Calculated properties

The recoil ejection of W from the surface of W(110)(2×1)-O at half-monolayer coverage, threefold-hollow sites (W kicked along the outward surface normal, bonded to the surface by 10 W-W and 1 W-O bonds, 1.20 Å beneath the topmost atom, 1.13 nm² supercell, T = 0 K) was studied in DFT (r2SCAN), where its average W–W bond distance to the substrate before the kick equals 2.89 angstrom, its initial length of the W–O bond to the surface equals 2.05 angstrom, its Bader charge on the kicked W atom before the kick equals 0.35 e, its average Bader charge on the bonded O neighbours prior to recoil equals -1.04 e and its average Bader charge on the bonded W neighbours prior to recoil equals 0.32 e.